First-principles data

(cyclopentadienyl)tris(dimethylamido)hafnium adsorbed on a full inhibitor layer of octylphosphonic acid (bound by OctPO3H2 + OH* → PC8H17O3* + H* + H2O; 5.0 per nm²), less one molecule per cell, on non-crystalline HfO₂ with 6.7 surface OH groups per square nanometer (1.19 nm² cell, gas at 10 Pa) was studied in transition-state theory on HSE06-D3(BJ)//r2SCAN+rVV10 (remark: not checked against measurements; one patch of a glass that a learned potential made; the reference layer relaxed to a lower form; with estimated vibrations), where its log10 of the equilibrium fractional coverage of the molecular (non-dissociated) precursor state at 250 °C, ignoring its reactions equals -9.0.

Within transition-state theory on r2SCAN+rVV10, HfCl4 adsorbed on a full inhibitor layer of pinacolborane (bound by HBpin → BC6H12O2* + ½ H2; 2.7 per nm²), less one molecule per cell, on clean tungsten (110) surface (1.48 nm² cell, gas at 10 Pa) (remark: not checked against measurements; the inhibitors move aside, over an unknown barrier; with estimated vibrations) is found to have a log10 of the equilibrium fractional coverage of the molecular (non-dissociated) precursor state at 250 °C, ignoring its reactions of 0.0.

Within transition-state theory on r2SCAN+rVV10, tricarbonyl(trimethylenemethane)ruthenium adsorbed on a full inhibitor layer of dichlorodimethylsilane (bound by SiMe2Cl2 → SiC2H6Cl* + Cl*; 1.7 per nm²), less one molecule per cell, on clean TiN(100) surface (1.78 nm² cell, gas at 10 Pa) (remark: not checked against measurements; its electronic state is in doubt; with estimated vibrations) is found to have a log10 of the equilibrium fractional coverage of the molecular (non-dissociated) precursor state at 250 °C, ignoring its reactions of -4.0.

Bis(cyclopentadienyl)cobalt adsorbed on a full inhibitor layer of butanethiol (bound by BuSH → C4H9S* + ½ H2; 5.7 per nm²) on clean ruthenium (0001) surface (1.57 nm² cell, gas at 10 Pa) was studied in transition-state theory on rev-vdW-DF2//r2SCAN+rVV10 (remark: not checked against measurements; with estimated vibrations), where its log10 of the equilibrium fractional coverage of the molecular (non-dissociated) precursor state at 250 °C, ignoring its reactions equals -8.1.

Within transition-state theory on optB88-vdW//r2SCAN+rVV10, TiI4 adsorbed on a full inhibitor layer of aniline (bound by aniline → C6H6N* + ½ H2; 5.4 per nm²) on bare Cu(111) (1.48 nm² cell, gas at 10 Pa) (remark: not checked against measurements; with estimated vibrations) is found to have a log10 of the equilibrium fractional coverage of the molecular (non-dissociated) precursor state at 400 °C, ignoring its reactions of -9.8.

Tricarbonyl(trimethylenemethane)ruthenium adsorbed on a full inhibitor layer of (dimethylamino)trimethylsilane (bound by SiMe3(NMe2) + H* → SiC3H9* + C2H7N; 2.5 per nm²) on alpha-cristobalite SiO₂(101) with 4.9 surface hydroxyls per nm² present as single silanols (1.63 nm² cell, gas at 10 Pa) was studied in transition-state theory on ωB97M-V//r2SCAN+rVV10 (remark: not checked against measurements; with estimated vibrations), where its log10 of the equilibrium fractional coverage of the molecular (non-dissociated) precursor state at 250 °C, ignoring its reactions equals -9.5.